Computed values

[HSE06] sodium lithium beryllium antimonide NaLiBe₂Sb₂ (#164): calculated E_g^dir = 2.104 eV
[PET-OMAD-S (machine-learned potential)] intermetallic LaPtIn₃ (#107), (001) biaxial strain, ε = -2% (remark: without LO-TO splitting): highest phonon wavenumber at q = 0 (without LO–TO splitting) = 191 1/cm
[OFR2] Ru3Ir (P-6m2): average volume per atom = 14 A^3/atom
[r2SCAN] strontium copper bismuth fluoride SrCuBiF (#129): formation energy from the elements = -1.7 eV per atom
[rev-vdW-DF2] intermetallic YTaAl₄ (#216), fixed ScTaAl₄ cell: calculated bandgap energy = 0.0 eV
[PET-OMat-S+D3(BJ) (machine-learned potential)] ZrVI6 (P-31m), at 8 GPa (remark: not the ground state): lowest optical phonon frequency at Γ (imaginary shown as negative) = 70.51 1/cm
[r2SCAN] Ti4CN3 (Cmmm): DOS near E_F (about ±0.2 eV) = 0.362 states/eV per atom
[r2SCAN] hafnium copper germanide HfCuGe (#186), fixed HfCuSn cell (remark: without LO-TO splitting): highest phonon wavenumber at q = 0 (without LO–TO splitting) = 167 1/cm
[PBEsol] K₂FrI₂Cl (#8): formation energy from the elements = -1.7 eV per atom
[r2SCAN] intermetallic Zr₆WPt (#139): lowest optical phonon frequency at Γ (imaginary shown as negative) = 98.35 1/cm
[r2SCAN] Cu₂Ca₂AsSb (#187): average volume per atom = 22 A^3/atom
[PET-MAD-S 1.6 (machine-learned potential)] lanthanum palladium silicide LaPdSi (#187): average volume per atom = 22 A^3/atom
[PBEsol] Zr3ZnIn2 (P4/mmm): average volume per atom = 20 A^3/atom
[PET-MAD-S 1.6 (machine-learned potential)] magnesium copper antimonide Mg₂Cu₃Sb (#164): formation energy from the elements = 0.0 eV per atom
[HSE03] GeSi₃ (#115), under 1.5 GPa: calculated bandgap energy = 0.8 eV
[rVV10] Zr₂S₂SeTe (#156), (0001) biaxial strain, ε = +0.5%: lowest optical phonon frequency at Γ (imaginary shown as negative) = 26.08 1/cm
[PBEsol] intermetallic TaNbRu₂ (#74): B_0 = 263 GPa
[PBEsol] Al3GaSnAs2Se (Cm): longitudinal sound velocity v_l (polycrystalline) = 4.885 km s⁻¹, v_t (polycrystal) = 2.718 km s⁻¹, Debye temperature from elastic wave velocities = 309.4 K
[HSE06] YAuCu (I4mm): calculated bandgap energy = 0.0 eV
[MACE-MPA-0 (machine-learned potential)] titanium silver sulfide TiAg₃S₄ (#215): Voigt–Reuss–Hill shear modulus = 8.93 GPa, Hill Young's modulus E_H = 22.90 GPa, single-crystal elastic constant C11 = 34.12 GPa, single-crystal elastic constant C12 = 9.27 GPa, single-crystal elastic constant C44 = 7.14 GPa, ν (Hill average) = 0.282
[LDA] cesium cadmium arsenide CsCd₄As₃ (#123) (remark: doubtful: the gap is so narrow that the bands may be crossed or inverted): calculated E_g^dir = 0.069 eV
[DD-PBE0] AlSiS (#166), (0001) biaxial strain, ε = +0.75%: calculated E_g^dir = 2.231 eV
[MACE-MPA-0 (machine-learned potential)] Hf2RuTiO8 (Cmmm): B_0 = 202 GPa
[HISS] intermetallic AuAgIn₃Sn (#25), under 4.5 GPa: DOS near E_F (about ±0.2 eV) = 0.260 states/eV per atom